Simulation summary

Crystal & Symmetry & System & Functional & Result \\
\hline
BaAgScTe$_{2}$Se & Cmcm & Ag diffusion via vacancies, ion charge: 1, path: the easiest & r2SCAN+rVV10 on a learned potential's paths & activation energy for migration 0.93 eV \\
Li2CoGeS4 & Pc & (010) surface, ending in LiCoS2 over S, from the bulk band edges & r²SCAN & electron affinity 4.32 eV \\